First-principles data

According to r²SCAN molecular dynamics, one impact of a neutral 35 eV Ar atom on Si(100)-(2×1), with one Cl on each dimer atom (incident along the normal, on a line that passes 1.91 Å from Si 1.2 Å below the top and 0.14 Å from Si 2.5 Å below the top, slab at 0 K, depths below the host's highest atom, negative above it) (remark: one trajectory, not a mean) has a ΔPE at 1 fs of -0.03 eV, a ΔPE at 6 fs of 0.05 eV, a ΔPE at 11 fs of 0.42 eV, a ΔPE at 16.1 fs of 1.16 eV, a ΔPE at 21.2 fs of 1.61 eV and a ΔPE at 26.3 fs of 1.25 eV.